First-principles data

rev-vdW-DF2 predicts that CH3CCCCH3 adsorbed on the Mo(110) surface has a smallest bond length between C of the adsorbate and Mo of the surface of 2.12 Å and a longest C–C bond in the adsorbed species of 1.51 Å.
rev-vdW-DF2 predicts that benzaldehyde adsorbed on bare β-Mo2N(001) (0.69 intact molecules per nm²) (remark: the surface is metastable, as it has a lower form) has a shortest C_ads–Mo_surf bond distance of 2.22 Å.